First-principles data

r²SCAN run on ZrNiGa [P-62m] finished: elastic stiffness C11 = 261 GPa, elastic stiffness C12 = 79.6 GPa, elastic stiffness C13 = 121 GPa, elastic stiffness C33 = 217 GPa, elastic stiffness C44 = 103 GPa
r2SCAN+rVV10 run on C12H10N2O7S2Zn2 [P-1] finished: elastic stiffness C44 = 17.8 GPa, elastic stiffness C55 = 10.5 GPa, elastic stiffness C66 = 12.4 GPa, elastic stiffness C14 = 2.7 GPa, elastic stiffness C15 = -2.5 GPa, elastic stiffness C16 = -2.6 GPa
r2SCAN+rVV10 run on orthorhombic K3SbS4 finished: elastic stiffness C11 = 31.9 GPa, elastic stiffness C12 = 15.6 GPa, elastic stiffness C13 = 10.2 GPa, elastic stiffness C22 = 31.1 GPa, elastic stiffness C23 = 7.2 GPa, elastic stiffness C33 = 44.6 GPa
r²SCAN run on ScNbCo2Bi2 [Pmn2_1] finished: elastic stiffness C44 = 58.5 GPa, elastic stiffness C55 = 55.6 GPa, elastic stiffness C66 = 87.1 GPa